{"formula": "Ru(CO)₂* on CO-precovered Ru(0001), 7.9 CO nm⁻²", "case": "surface cell area 1.02 nm²", "xc": "rev-vdW-DF2", "remark": "this method missed its lab check on clean surfaces; an adsorbed state may be short-lived; a ligand is bound by another atom than usual", "change in adsorption energy from the clean surface (positive if weaker) [eV]": 1.07}
{"formula": "Ir(MeCp)(chd) adsorbed on Ir(211) precovered with 7.7 CO per nm²", "case": "1.82 nm² cell, chd: 1,3-cyclohexadiene", "xc": "RPBE//rev-vdW-DF2", "remark": "the same calculation in rev-vdW-DF2 missed its lab check on clean surfaces; an adsorbate's ring lies on the surface, and has nearly left its metal; an adsorbed state may be short-lived", "change in adsorption energy from the clean surface (positive if weaker) [eV]": 5.47}
{"formula": "O₂* on PF₃-precovered Rh(111), 3.0 PF₃ nm⁻²", "case": "surface cell area 1.01 nm²", "xc": "optB88-vdW//rev-vdW-DF2", "remark": "the same calculation in rev-vdW-DF2 missed its lab check on clean surfaces; an adsorbed state may be short-lived", "change in adsorption energy from the clean surface (positive if weaker) [eV]": -0.01}
{"formula": "MoCl₅* on CO-precovered Mo(321), 7.2 CO nm⁻²", "case": "surface cell area 1.11 nm²", "xc": "RPBE//rev-vdW-DF2", "remark": "the same calculation in rev-vdW-DF2 missed its lab check on clean surfaces; the layer rearranges into a higher form than its reference, and a lower one may exist; it may split as it lands; an adsorbed state may be short-lived", "change in adsorption energy from the clean surface (positive if weaker) [eV]": 2.80}
{"formula": "atomic H adsorbed on Si-terminated tetragonal MoSi2(112) precovered with 4.8 H per nm²", "case": "1.65 nm² cell", "xc": "RPBE//rev-vdW-DF2", "remark": "the same calculation in rev-vdW-DF2 missed its lab check on clean surfaces; the clean surface's cell may differ in width", "change in adsorption energy from the clean surface (positive if weaker) [eV]": 0.32}
{"formula": "Cu(P(CH3)3)Cp adsorbed on Al-terminated θ-CuAl2(001) precovered with 6.6 CH3 per nm²", "case": "surface cell area 1.83 nm²", "xc": "RPBE//rev-vdW-DF2", "remark": "the same calculation in rev-vdW-DF2 missed its lab check on clean surfaces; it binds differently on the clean surface", "change in adsorption energy from the clean surface (positive if weaker) [eV]": 0.77}
{"formula": "SiCl₄ adsorbed on Ni/Si-terminated NiSi(111) precovered with 1.9 Me-amd per nm²", "case": "1.54 nm² cell, Me-amd: N,N'-dimethylacetamidinate", "xc": "rev-vdW-DF2", "remark": "this method missed its lab check on clean surfaces; the search may have missed a lower arrangement of the layer; the clean surface's cell may differ in width", "change in adsorption energy from the clean surface (positive if weaker) [eV]": -0.12}
{"formula": "MoF4 adsorbed on Si-terminated Mo3Si(110) precovered with 17.7 Si per nm²", "case": "1.35 nm² cell", "xc": "RPBE//rev-vdW-DF2", "remark": "the same calculation in rev-vdW-DF2 missed its lab check on clean surfaces; the surface itself rearranges; a bond is so stretched that an adsorbate may be little more than its pieces; the search may have missed a lower arrangement of the layer; the clean surface was searched harder than the layer", "change in adsorption energy from the clean surface (positive if weaker) [eV]": 1.23}
{"formula": "TaI₅ on Al-terminated Al₃Ta(110) with 17.2 preadsorbed Al atoms per nm²", "case": "surface cell area 1.4 nm²", "xc": "r2SCAN+rVV10//rev-vdW-DF2", "remark": "the same calculation in rev-vdW-DF2 missed its lab check on clean surfaces; the surface itself rearranges; an adsorbed state may be short-lived", "change in adsorption energy from the clean surface (positive if weaker) [eV]": 0.88}